Simulation summary

Q: What does r²SCAN give for the (10-10) face of hexagonal Hf6Sn2Ge in P-62m, No. 189 (thickness t = 13.1 Å)?
A: The work function Φ is 4.02 eV.